Task: estimate the HSE06 hybrid DFT result for lithium neodymium sulfide (LiNdS2) in P4/nmm (remark: 4f levels left out).
Answer: calculated band gap 0.74 eV